We ran r2SCAN+U+rVV10 fit to orders, Monte Carlo on cubic KNiCrF6 (F-43m) and found that its Curie point from a fit to magnetic orderings is 103 K.